First-principles data

| formula | space group | system | method | remark | energy quantum of the softest of the three localised bromine vibrations with the host held fixed [meV] | second-lowest of the three local vibrational mode energies of Br (host atoms fixed) [meV] | highest vibrational mode energy ħω of Br (host atoms fixed) [meV] |
|---|---|---|---|---|---|---|---|
| TiSi | Pnma | Br interstitial (Br_i), another low-energy configuration, substitutional Br on the Si sublattice with the ejected Si left off-lattice, Br with 5 Ti and 2 Si neighbors and 0.59 Å from the closest Si site of the perfect crystal | DFT-r2SCAN | - | 23 | 25 | 29 |
| CoAl | Pm-3m | Br trapped at a vacancy of Co, Br next to 8 Al and 6 Co | DFT-r2SCAN | run without spin, though r2SCAN would give the crystal moments | 19 | 19 | 19 |
| Ti2N | P42/mnm | interstitial Br, most stable site, Br next to 8 Ti and 4 N | DFT-r2SCAN | - | 18 | 36 | 36 |